## BaTiO<sub>3</sub> perovskite with 1 Ca on Ti sites and 1 oxygen vacancy per 8 f.u., lowest-energy configuration found, zero stress, space group P1, pseudocubic axes with a ≤ b ≤ c
DFT (PBEsol) results
remark: not checked against measurements; a lower form of the perovskite cell exists; functionals give different space groups; the cell is polar, so this may be a frozen ferroelectric's response; includes local shifts around the defects
ionic contribution to the polarization based on formal charges: 9.8 μC cm⁻²

## single gas-phase pair of neutral P and Kr atoms, lowest electronic state found, relative to the separated-atom limit
scalar-relativistic PBE0 results
remark: not checked against measurements
E<sub>int</sub> at R = 1.1 Å: 76.86 eV
E<sub>int</sub> at R = 1.2 Å: 51.72 eV
E<sub>int</sub> at R = 1.3 Å: 34.63 eV
E<sub>int</sub> at R = 1.4 Å: 23.19 eV
E<sub>int</sub> at R = 1.5 Å: 15.61 eV
E<sub>int</sub> at R = 1.6 Å: 10.61 eV

## a-InGaZnO (In:Ga:Zn = 5:1:3) with one O atom replaced by F, parent site O, CN = 3: Ga (1.79 Å), Zn (1.88 Å), In (2.10 Å)
HSE06 hybrid DFT results
remark: a learned potential made the glass; not checked against measurements; one site in one model; in a larger cell the conduction band may take its electrons; includes a lasting rearrangement of the glass
E<sub>c</sub> − ε(+1/-1): -1.14 eV

## the reaction H2O2* → OOH* + H* on Ir(111)
RPBE//rev-vdW-DF2 results
remark: further bonds break past the saddle
energy barrier for the surface reaction from the adsorbed initial state: 0.63 eV
transition-state energy referenced to the vapor-phase reactant: 0.55 eV

## TiSi<sub>2</sub> (titanium disilicide) [#70], Cl<sub>i</sub> defect, ground-state site, kick-out geometry with Cl on the Si site, Cl neighbors: 5 Ti and 10 Si, matrix Si shifted off-lattice
r2SCAN meta-GGA results
closest Cl-Ti contact: 2.55 Å
closest Cl-Si contact: 2.78 Å
Cl–vacancy distance (vacancy on the nearest ideal Si site): 0.11 Å

## Si(111), with one H on each top Si atom, etch step (*Si)GeHCl2 → *SiH + GeCl2(g) (GeCl2 leaving), 1.15 nm² cell
rev-vdW-DF2//r2SCAN+rVV10 results
remark: r2SCAN+rVV10 missed its lab check on desorption
ΔE<sub>r</sub> (final state: separated products): 0.74 eV
desorption energy of the gas-phase product: 0.42 eV

## HF-induced Ge-H cleavage in GeH(GeH<sub>3</sub>)F-H (Ge cluster model, aqueous), 3 additional explicit water molecules, 1 M etchant, associative mechanism
ωB97M-V/C-PCM//B3LYP-D4 results
remark: this method missed its lab check
ΔG(separated reactants → reactant complex) at 25 °C: 34.6 kJ/mol
G<sub>rel</sub> of the intermediate (adduct, 25 °C, separated reactants as reference): 56.4 kJ/mol
ΔG(separated reactants → TS2) for Ge–H bond cleavage with transfer of H at 25 °C: 134.7 kJ/mol
free energy of the product complex with respect to the isolated reactants at 25 °C: -6.8 kJ/mol

## dissociative electron ionisation of an isolated RuO<sub>2</sub>I<sub>2</sub> molecule giving neutral RuOI<sub>2</sub>, O⁺ and 2 outgoing electrons
B2GP-PLYP-D3(BJ)//ωB97X-D3(BJ) results
remark: not checked against measurements; a ground state's spin is unsure
0 K thermochemical limit for the reaction: 18.21 eV

## Pca2₁ Hf<sub>0.5</sub>Zr<sub>0.5</sub>O<sub>2</sub>, (001) film with ε<sub>xx</sub> = ε<sub>yy</sub> = -1% in the film plane, one Hf<sub>16</sub>Zr<sub>16</sub>O<sub>64</sub> SQS supercell, homogeneous reversal via space group Pbcm, O atoms traversing the cation planes
DFT-LDA results
remark: the same calculation in r2SCAN+rVV10 missed its lab check; real films switch at far lower fields
forward-switching intrinsic E<sub>c</sub>, from the steepest gradient of the energy–polarization path: 16.9 MV/cm
E<sub>c</sub>,int from the path's maximum slope, backward direction: 16.9 MV/cm

## AuAl<sub>2</sub> (purple gold) [#225], hydrogen trapped by the gold vacancy, hydrogen with 4 Al in its first coordination shell
r2SCAN meta-GGA results
Bader charge on H: -0.95 e
volume of the H atom's Bader basin: 9.8 Å3

## the gas-phase reaction SbMe2Et → SbMe2 + Et
a collision-limit estimate on r2SCAN-D4//PBE0-D3(BJ) results
remark: not checked against measurements
upper limit of log10 k∞ (k∞ in s⁻¹) at 200 °C: -3.8
upper limit of log10 k∞ (k∞ in s⁻¹) at 300 °C: 0.2
upper limit of log10 k∞ (k∞ in s⁻¹) at 400 °C: 3.0

## polar o-phase (Pca21) HfO<sub>2</sub> (111) film with 5 layers of metal ions and vacuum on both sides, top and bottom surfaces each with 6 adsorbed H<sub>2</sub>O per 45 Å² cell, polar direction c
PBEsol on r2SCAN+rVV10 geometries results
remark: not checked against measurements; some molecules are loosely bound and turn easily; sensitive to the arrangement of H
vacuum level (VL) offset of the +P face with respect to the −P face: -2.80 eV

## the reaction Ir(CH2CHCH2)3* → Ir(CH2CHCH2)2(CH2CCH2)* + H* on Si-terminated IrSi(011) (axes b < a < c)
harmonic transition-state theory on RPBE//rev-vdW-DF2 results
log10 of the forward rate constant in s⁻¹ at 200 °C: 0.8
log10 of the forward rate constant in s⁻¹ at 300 °C: 3.1
log10 of the forward rate constant in s⁻¹ at 400 °C: 4.7
log10 of the reverse rate constant in s⁻¹ at 300 °C, per site at unit coverages: -1.0
common logarithm of the reaction probability per molecule striking the surface from the gas at 300 °C: -10.5

## P42/nmc tetragonal ZrO<sub>2</sub>, Sc on 6.25% of cation sites, compensating O vacancies on 1.56% of O sites, Zr<sub>30</sub>Sc<sub>2</sub>O<sub>63</sub> SQS supercell, one configuration, matched to the polar phase's (111) plane at 0% biaxial strain, own lowest-energy orientation
r2SCAN+rVV10 results
remark: this method missed its lab check
energy relative to the polar orthorhombic Pca2_1 film: 11.1 meV per formula unit

## H-transfer step from adsorbed CH<sub>2</sub>NHCHC to the Ni(111) surface, CH<sub>2</sub>NHCHC* → CHNHCHC* + H*
harmonic transition-state theory on rev-vdW-DF2 results
remark: this method missed its lab check on barriers
log10 of the forward rate constant in s⁻¹ at 200 °C: 9.6
log10 of the forward rate constant in s⁻¹ at 300 °C: 10.2
log10 of the forward rate constant in s⁻¹ at 400 °C: 10.7
log10 of the reverse rate constant in s⁻¹ at 300 °C, per site at unit coverages: 7.3

## LaNi4Si [Cmmm], r2SCAN structure, axes c < a < b
LAK + Boltzmann transport with a constant mean free path results
remark: the same calculation in r2SCAN missed its lab check
ordinary Hall coefficient R<sub>0</sub> at 295 K in a weak field parallel to a (negative for electron-like carriers): -0.754 ×10⁻¹⁰ m³/C
weak-field ordinary Hall coefficient at 295 K with the magnetic field along the b axis: -0.244 ×10⁻¹⁰ m³/C
low-field ordinary Hall coefficient R<sub>H</sub> at 295 K for B ∥ c: -3.23 ×10⁻¹⁰ m³/C
direction-averaged ordinary low-field Hall coefficient R<sub>H</sub> at 295 K (negative for electrons): -1.41 ×10⁻¹⁰ m³/C

## Gd-substituted Al<sub>0.67</sub>Sc<sub>0.33</sub>N in the zinc blende structure, with a Gd cation site fraction of 12.5%, cell and ions relaxed to zero stress, single Al<sub>26</sub>Sc<sub>16</sub>Gd<sub>6</sub>N<sub>48</sub> SQS cell
r2SCAN+rVV10 results
remark: not checked against measurements
a: 4.644 Å

## reaction Ru(tmm)(CO)* → Ru(tmm)* + CO* on Ru/Si-terminated CsCl-type RuSi(110), tmm: trimethylenemethane
harmonic transition-state theory on RPBE//rev-vdW-DF2 results
log10 of the forward rate constant in s⁻¹ at 200 °C: 9.4
log10 of the forward rate constant in s⁻¹ at 300 °C: 10.0
log10 of the forward rate constant in s⁻¹ at 400 °C: 10.4
log10 of the reverse rate constant in s⁻¹ at 300 °C, per site at unit coverages: 11.3

## dissociation of adsorbed SiHCl into SiH* and Cl* on Si-terminated t-WSi<sub>2</sub>(112) (tetragonal)
harmonic transition-state theory on r2SCAN+rVV10//rev-vdW-DF2 results
remark: the same calculation in rev-vdW-DF2 missed its lab check on barriers; a lower minimum than the products' lies just after the saddle
log10 of the reverse rate constant in s⁻¹ at 300 °C, per site at unit coverages: 6.5

## ZB gallium(III) arsenide, C<sub>i</sub> defect, charge +1, spin 1/2, about C2v symmetry, nucleus: As with 4 Ga at 2.36 to 2.48 Å, 3.53 Å from the atom with the most spin, mean of 2 alike
r2SCAN on HSE06 geometries results
remark: the isotropic part lacks core polarization; in a test radical the isotropic part was over 25% off the all-electron value
⁷⁵As isotropic hyperfine coupling constant a<sub>iso</sub>: 40.9 MHz
axial hyperfine interaction parameter b for ⁷⁵As (where A∥ = a + 2b): 10.1 MHz

## clean AlN(10-10) slab, S atom (in SH; bonded to H, and to Al of the surface) of reacted H2S (split into SH (on Al) and H (on N)), at a coverage of 1.08/nm²
HSE06 ΔSCF on r2SCAN+rVV10 geometries results
remark: its lab check passed, but had no case like this; other products may be lower
binding energy E<sub>b</sub> of the sulfur 2p3/2 level with respect to the vacuum level of the surface without adsorbates (calibrated to one measured line): 166.66 eV

## P at the bcc Mo Σ11 (332)[1-10] symmetric tilt boundary, Γ = 1/0.93 atoms/nm²
r2SCAN meta-GGA results
remark: only its sign was checked against measurements
ΔW<sub>sep</sub> per solute atom (Rice-Wang), solute at the most stable site of either fracture surface, negative for embrittlement: -1.28 eV
change in work of separation per unit area (solute at its most stable site on either fracture surface): -0.22 J/m2

## one Cu atom dissolved in the fluorosilicate dielectric (SiOF) with 7% F, net charge 0, mean of the cells
r2SCAN meta-GGA results
remark: not checked against measurements; the glass is a bond-switching model
migration barrier over 10 Å from the lowest-energy site: 0.37 eV

## amorphous indium gallium zinc oxide with an atomic ratio of In:Ga:Zn = 1:3:2, O atom (bonded to 1 In, 2 Ga and 1 Zn; to 2 In and 1 Ga without the defect; 2.12 Å from the defect) at an O vacancy holding one H (charge -1; as H on metal; the missing O was bonded to 2 Ga and 1 Zn; nearest metals Zn at 1.9 Å, Ga at 2.0 Å, Ga at 2.7 Å, Ga at 3.2 Å and In at 3.4 Å)
HSE06 on r2SCAN geometries results
remark: such values missed their lab check; a learned potential made the glass; metals trap two of the electrons, and in HSE06 such forms are almost never as stable as charge +1; the sign means little, as η is near 1
oxygen-17 quadrupolar coupling C_Q: 2.80 MHz

## gas-phase reaction HfBr3 → HfBr2 + Br
PBE0-D3(BJ) results
Hf-L bond length in the reactant (L = leaving ligand, bound through Br): 2.453 Å
summed Wiberg-Mayer bond order to the departing ligand: 1.10
relaxed force constant of the breaking bond: 213 N/m
Bader fragment charge of the leaving ligand before dissociation: -0.61 e
vertical electronic dissociation energy (unrelaxed fragments): 477 kJ/mol

## bare W(110), reaction ZrCp(NMe2)3 → Zr(C5H5)(NMe2)2* + NMe2* (ZrCp(NMe2)3 = (cyclopentadienyl)tris(dimethylamido)zirconium), 1.13 nm² cell
RPBE//r2SCAN+rVV10 results
remark: not checked against measurements
reaction energy to the adsorbed products relative to the separated reactants (annealed surface): -0.41 eV

## Si–O bond cleavage in Si(OSiH<sub>3</sub>)(OH)<sub>2</sub>-OSiH<sub>3</sub> (SiO<sub>2</sub> cluster model) by two HF molecules in aqueous solution, 3 additional explicit water molecules, 1 M preassociated etchant, associative pathway
B3LYP-D4/C-PCM results
remark: this method missed its lab check
rise in G at 25 °C evaluated between the same two points as the ωB97M-V barrier: 67.3 kJ/mol

## β-ZrF<sub>4</sub>(-111) slab, reaction Zr* + 4 F* + Hacac(g) → Zr vacancy + ZrF3(acac)(g) + HF(g) at a top Zr atom (originally bonded to 6 F), surface area of 1.80 nm² per cell
r2SCAN+rVV10 results
remark: this method missed its lab check on which materials etch
net reaction energy per atom removed: 2.52 eV

## a-InGaZnO<sub>4</sub> (low density, 4.75 g/cc), In atom (bonded to 5 O; 2.79 Å from the defect) at interstitial H (charge -1; as H on metal; nearest metals In at 1.9 Å, In at 2.1 Å, In at 2.8 Å, In at 2.8 Å and Zn at 2.9 Å)
HSE06 on r2SCAN geometries results
remark: such values missed their lab check, which had only other elements; a learned potential made the glass; the structure isn't a minimum in HSE06; usually not the lowest form at this charge; the sign means little, as η is near 1
C_Q(¹¹⁵In): -147 MHz

## α-quartz silicon dioxide [#154], C<sub>O</sub>-Ga<sub>Si</sub> complex, charge -1, C1 symmetry, local vibrational mode: the only one, mainly a stretch of Si-C, in a phonon gap
r2SCAN meta-GGA results
remark: its lab check passed, but had no case like this
harmonic vibrational wavenumber: 1030 cm^-1
vibrational frequency in the harmonic approximation with the defect's C labelled as ¹³C rather than ¹²C: 1003 cm^-1

## gaseous BaI2⁻, doublet, anion of: barium diiodide
ωB97X-D3(BJ) results
harmonic vibrational frequency of mode 1 of 3 (ascending order): 29 cm^-1
harmonic vibrational frequency of mode 2 of 3 (ascending order): 130 cm^-1
harmonic vibrational frequency of mode 3 of 3 (ascending order): 154 cm^-1

## zinc-blende SiGe [F-43m], interstitial H, an ordered alloy, in its lowest form at each charge
DD-r2SCAN results
remark: not checked against measurements
lowest principal value of the defect elastic dipole, q = +1, Fermi energy at the valence-band maximum (expansion positive): 4.2 eV
intermediate principal value of the elastic dipole tensor (positive = expansive) for charge state +1, Fermi level at the VBM: 4.2 eV
largest principal elastic dipole component, q = +1, Fermi level referenced to and set at the VBM (positive sign for lattice dilation): 9.0 eV